Calculations on ZrTiPdPtSi2 (space group I212121) with r²SCAN+D3(BJ) yield a volume of 17.6 Å³/atom. Calculations on YGe3 (space group Cmcm) (-2% uniaxial strain parallel to [010]) with DFT-PBEsol yield a volume of 19.8 Å³/atom. Calculations on Pt6Mg2B (space group Fm-3m) with rSCAN yield a volume of 14.7 Å³/atom. Calculations on Co4P4SeS3 (space group R3) with DFT-r2SCAN yield a volume of 13.5 Å³/atom. With r²SCAN+rVV10, we obtain for Sn4SSe7 (space group P3m1) a volume of 26.0 Å³/atom. Calculations on NbSrSbO6 (space group Cm) with DFT-r2SCAN yield a volume of 14.8 Å³/atom. Calculations on GdOH (space group P4/nmm) with SevenNet-0 (machine-learned potential) yield a volume of 11.6 Å³/atom. Calculations on Ga2AgTi (space group P4/mmm) with OFR2 yield a volume of 15.6 Å³/atom. With DFT-r2SCAN, we obtain for AuMoZr2 (space group Fm-3m) a volume of 19.1 Å³/atom. With DFT-r2SCAN, we obtain for Sc2Ag2SSe3 (space group C2) a volume of 26.7 Å³/atom. With PET-OMat-S (machine-learned potential), we obtain for Li3H3As2 (space group Pm) a volume of 16.4 Å³/atom. With N12, we obtain for TaTi3O (space group Pm-3m) a volume of 14.0 Å³/atom.